When CuVZr [Imma] (on the lattice of ZrVIr) is calculated with r²SCAN (remark: doubtful: the cells may be in different spin or electronic states, so their differences needn't come from the stated change), the DOS near E_F (about ±0.2 eV) is 0.837 states/eV per atom, the Drude ħω_p (rms average over x, y and z) is 3.520 eV and the mean ρ_0 × λ over crystal directions is 13.14 10⁻¹⁶ Ω m².
We ran MS-B86bl on MnCo5Ni2 [I4/mmm] (on the lattice of MnCo5Pt2) and found that its DOS near E_F (about ±0.2 eV) is 0.599 states/eV per atom, its spin polarization P close to the Fermi level is -45.68 % and its highest spin moment of any atom is 3.647 μ_B.
We ran r2SCAN+SOC on RuCrTa₂ [Fm-3m] and found that its DOS near E_F (about ±0.2 eV) is 0.238 states/eV per atom.
We ran HSE on In₂Ga₃P₂Bi₃ [R3m] and found that its DOS near E_F (about ±0.2 eV) is 0.072 states/eV per atom.